Calculated properties

With r²SCAN, we obtain for BiTa3S6 (P63/mcm) a bulk modulus of 81 GPa. Calculations on Be4Ba3Si4B4O21 (No. 31) with G0W0@r2SCAN (with r2SCAN's spin-orbit coupling added) yield a calculated minimum direct band gap (G0W0+SOC) of 9.23 eV and a calculated E_g,dir − E_g (G0W0+SOC) of 0.19 eV. Calculations on InZrScN (No. 186) with phonons alone in r2SCAN, at 300 K yield an electron MFP at 300 K from r²SCAN of 16.6 nm. With HSE, we obtain for TaCuLi2Te2S2 (No. 35) a high-frequency relative permittivity of 4.20, a lowest zone-centre optical mode frequency of 50 cm-1 and a highest zone-centre vibrational frequency including the LO shift of 443 cm-1. With r²SCAN, we obtain for AgSbO3 (No. 201) a G of 37 GPa and a Young's modulus of 98 GPa. With r²SCAN, we obtain for Hg4K3RbSb4Te10Se2 (No. 6) a magnetic moment per atom of 0.00 Bohr magnetons per atom. Calculations on Ti2Bi2O7 (No. 4) with r2SCAN+U yield a G of 53 GPa and a Young's modulus of 134 GPa. Calculations on Bi2Ca11O11 (No. 139) with r²SCAN yield a lowest plasma energy ħω_p over all polarisations of 0.00 eV, a principal plasma energy ratio ħω_p,mid/ħω_p,max of 1, an α_sol (flat surface) of 50 %, a visible light transmission (VLT) at 10 nm film thickness of 84 %, a −ε_1/ε_2 at 633 nm of 0.10 and a reflectivity R(λ = 633 nm) of 53 %.